## Al3Sc (L12) at Sc richness 0.3
GGA-PBE results
mean work function ⟨φ⟩: 4.23 eV
averaged surface stress: 1.62 N/m